Simulation summary

An O atom (bonded to 4 Hf at 2.06 to 2.26 Å; 2.6 Å from the defect's centre; 2.4 Å into the monoclinic HfO2 from the interface) at an O vacancy (charge -2; 3.5 Å into the monoclinic HfO2 from the interface) in a stack of monoclinic HfO2(001) on amorphous SiO2 was studied in HSE06 (remark: one small model of the interface), where its ground-state IAO charge of O equals -0.76 e.

An O atom (bonded to 3 Hf at 2.02 to 2.13 Å; 1.8 Å from the defect's centre; 3.3 Å into the amorphous HfO2 from the interface) at an O vacancy (charge +2; 4.2 Å into the amorphous HfO2 from the interface) in a stack of single-layer MoS$_2$ with an amorphous HfO$_2$ overlayer was studied in HSE06 on HSE06+D3(BJ) geometries (remark: one small model of the interface), where its ground-state IAO charge of O equals -0.76 e.